1. Li4Sn2S5O (Cm, no. 8): PBEsol bulk modulus K 38 GPa